bare Cu(111) versus amorphous HfO2 with 6.7 OH per nm², initial uptake of tetrakis(tert-butoxo)hafnium after the inhibitor butylphosphonic acid (100 Pa; a full layer wherever it stays), precursor at 10 Pa
functional: transition-state theory on rev-vdW-DF2//r²SCAN+rVV10 (no better than guessing on published processes)
remark: this method missed its lab check on sticking probabilities; first steps on ideal surfaces, not a film's selectivity; one patch of a glass that a learned potential made; this approach missed its lab check on selectivity; uptake on Cu(111) is rough; uptake on HfO2 is rough
log10 of the uptake rate on Cu(111) over that on HfO2 (150 °C): -20.7
log10 of the uptake rate on Cu(111) over that on HfO2 (250 °C): -16.6
log10 of the uptake rate on Cu(111) over that on HfO2 (350 °C): -13.7

gas-phase reaction [Zr(NH2)4]2 → 2 Zr(NH2)4
functional: CCSD(T)//PBE0-D3(BJ)
remark: not checked against measurements
dissociation enthalpy at 298 K: 174.7 kJ/mol

non-crystalline Al2O3 carrying 7.2 fluorine atoms per nm² of surface, surface Al atom (bonded to 2 F and 3 O; 1.5 Å below the surface's top heavy atom)
functional: HSE06 ΔSCF on r²SCAN+rVV10 geometries
remark: its lab check passed, but had no case like this; one small patch, and a learned potential made the glass; the surface is metastable, as it has a lower form
core-level Al 2p3/2 binding-energy shift (relative to the substrate's own line): -0.10 eV

NiCl2(s) (R-3m), etch reaction NiCl2(s) + N2H4(g) → NiCl2(N2H4)(g)
functional: HSE06-D3(BJ)//r²SCAN+rVV10
remark: only r2SCAN+rVV10 has a lab check's verdict
overall reaction energy per atom removed: 1.26 eV

a-InGaZnO (In:Ga:Zn = 2:2:1), O atom (bonded to 2 In and 1 Ga at 1.86 to 2.19 Å), quenched, defect-free, sample ID 8
functional: DFT-r2SCAN
remark: such values missed their lab check; a learned potential made the glass; the sign means little, as η is near 1
quadrupole coupling C_Q of ¹⁷O: -4.13 MHz
field-gradient asymmetry η: 0.90

bare C54-TiSi2(001), Co atom (in C5H5Co; bonded to 5 C, and to 2 Si and 2 Ti of the surface) of reacted CoCp(CO)2 (split into C5H5Co (on Si and Ti), CO (on Ti) and CO (on Si and Ti)), coverage 0.64 per nm²
functional: PBEsol ΔSCF on r²SCAN+rVV10 geometries
remark: not checked against measurements; the thin slab distorts; the surface is metastable, as it has a lower form; other products may be lower; less sure for a transition metal in a compound
core-level Co 2p3/2 binding-energy shift (relative to Co bonded to 7 C in gaseous CoCp(CO)2, after adding the adsorbate-free surface's work function): -4.01 eV

cyclo[CH2CH2CHCHCH]* on Mo(110)
functional: rev-vdW-DF2
shortest bond from adsorbate C to surface Mo: 2.15 Å
longest C-C bond length within the adsorbate: 1.56 Å

the gas-phase dissociative electron attachment e⁻ + CuCp(OH) → CuCp + OH⁻
functional: ωB97M-V//ωB97X-D3(BJ)
remark: not checked against measurements; the double hybrid and the other functionals disagree
thermochemical threshold energy at 0 K: 1.12 eV

CH3C(C)CH3_ads → CH3C(C)CH2_ads + H_ads on silicon-terminated TaSi2(10-12)
functional: harmonic transition-state theory on r²SCAN+rVV10//rev-vdW-DF2
remark: the same calculation in rev-vdW-DF2 missed its lab check on barriers
log10 of the forward rate constant in s⁻¹ (200 °C): 6.9
log10 of the forward rate constant in s⁻¹ (300 °C): 8.1
log10 of the forward rate constant in s⁻¹ (400 °C): 8.9

AlN (wurtzite), In content 8.33% of all cation sites, In in alternate (0001) layers only, no applied stress or strain, Al44In4N48 cell, mono-domain
functional: DFT-HSE06
remark: not checked against measurements
piezoelectric constant e33: 1.44 C/m²
piezoelectric constant e31: -0.59 C/m²
piezoelectric constant e15: -0.34 C/m²
piezoelectric constant e31,f of a clamped film: -1.01 C/m²

free-standing (010) slab of monoclinic (P21/c) HfO2 with 6 cation layers, each surface carrying 2 added NH3 per 26 Å²
functional: r²SCAN+rVV10
remark: not checked against measurements; sensitive to the arrangement of H; the k-mesh can miss a band edge
electron affinity (from the bulk band edge, mean of both faces): 0.17 eV

cubic calcium fluoride, point defect H(i), energetically preferred configuration in each charge state
functional: DFT-HSE06
remark: not checked against measurements
change in formation energy at a hydrostatic volume change of -1.5% (charge +1, Fermi level at the valence band top): 54 meV
change in formation energy at a hydrostatic volume change of +1.5% (charge +1, Fermi level at the valence band top): -53 meV
change in formation energy at -2% biaxial strain in the (001) plane in the most favourable orientation (charge +1, Fermi level at the valence band top): 129 meV
change in formation energy at +2% biaxial strain in the (001) plane in the most favourable orientation (charge +1, Fermi level at the valence band top): -68 meV
change in formation energy at -1% strain under uniaxial stress along [110] in the most favourable orientation (charge +1, Fermi level at the valence band top): -10 meV
change in formation energy at +1% strain under uniaxial stress along [110] in the most favourable orientation (charge +1, Fermi level at the valence band top): -49 meV

F⁻ attack on a Si(SiH3)2(OH)-GeH3 cluster representing SiGe with Si–Ge bond rupture in aqueous medium, extra explicit waters: 3, etchant: 1 M, mechanism: associative
functional: ωB97M-V/C-PCM//B3LYP-D4
remark: this method missed its lab check
Gibbs energy of the reactant complex relative to the separated reactants (25 °C): 17.9 kJ/mol
Gibbs energy of the first transition state relative to the separated reactants (Si-F forms, 25 °C): 37.7 kJ/mol
Gibbs energy of the first intermediate relative to the separated reactants (adduct, 25 °C): 18.2 kJ/mol
Gibbs energy of the second intermediate relative to the separated reactants (with the bond broken and a new group on the center, 25 °C): 17.5 kJ/mol
Gibbs energy of the third transition state relative to the separated reactants (H transfer, 25 °C): 35.2 kJ/mol
Gibbs energy of the product complex relative to the separated reactants (25 °C): -40.7 kJ/mol

(100)-oriented β-ZrF4 surface, reaction Zr* + 4 F* + 2 HCOOH(g) → Zr vacancy + ZrF2(HCOO)2(g) + 2 HF(g) at a top Zr atom (originally bonded to 6 F), in-plane supercell area: 1.54 nm2
functional: r²SCAN+rVV10
remark: this method missed its lab check on which materials etch
overall reaction energy per atom removed: 3.83 eV

adsorbed Ir monomer on Si(100)-(2×1) with one Cl at each end of every surface dimer
functional: rev-vdW-DF2
remark: the same calculation in r2SCAN+rVV10 missed its lab check on metal adatoms; the adatom is metastable, as it's lower once it enters or rearranges the surface; it lies within the top layers, so is no ordinary adatom
adsorption energy from the free atom (negative if bound): -5.996 eV

[TiF7]³⁻ anion in water, heptacoordinate PBP geometry, S = 0
functional: ωB97M-V/SMD//B3LYP-D4 with 12 explicit outer waters
remark: a species often fell apart among outer waters
total intrinsic atomic orbital charge on the outer waters: -0.69 e